I-substituted 2H-MoTe₂ (P63/mmc, 6.25% of the Te sublattice, 1.6×10²¹ dopants/cm³), bulk layered crystal, periodic neutral dopants, undoped r2SCAN+rVV10 lattice, site symmetry 3m, no SOC; HSE06 on r2SCAN+rVV10 geometries (remark: not checked against measurements); calculated undoped host band gap 1.181 eV
Zn-doped Si₃Ge (P-4m2, 2.08% of Si sites substituted, 7.5×10²⁰ cm⁻³), ordered alloy, neutral dopant supercell, mm2 site bonded to 2 Si and 2 Ge, cell not relaxed after doping (undoped r2SCAN lattice), no spin-orbit; HSE06 on r2SCAN geometries (remark: not checked against measurements); calculated undoped host band gap 0.907 eV
Zn₂SnO₄ (P₄₁₂₂) doped with Cl on 1.56% of the O sites (7.7×10²⁰ cm⁻³), periodic array of neutral dopants, site beside 3 Zn and 1 Sn, at the undoped r2SCAN lattice, no spin-orbit coupling; TASK on r2SCAN geometries (remark: not checked against measurements); calculated undoped host band gap 2.894 eV
diamond-cubic Si (Fd-3m) with 3.12% of its atoms replaced by O (1.5×10²¹ cm⁻³), ordered neutral dopants, lattice constants fixed at pristine r2SCAN values, dopant site symmetry mm2, SOC neglected; LAK on r2SCAN geometries (remark: not checked against measurements); calculated undoped host band gap 1.137 eV
Ge-doped MgZnO₂ (Pmc2₁), 12.5% Ge_Mg, 2.6×10²¹ cm⁻³, chemically ordered alloy, periodic neutral impurities, r2SCAN lattice of the undoped host, spin-orbit coupling neglected; HSE06 on r2SCAN geometries (remark: not checked against measurements); calculated undoped host band gap 3.845 eV